DFT results

We ran GGA-PBE on hexagonal Co3CrC3 in P6_3/mmc and found that its maximum spin magnetic moment on a single atom is 1.430 Bohr magnetons.

When KNiGeO4 in Cc is calculated with PBE+U, the maximum spin magnetic moment on a single atom is 2.120 Bohr magnetons.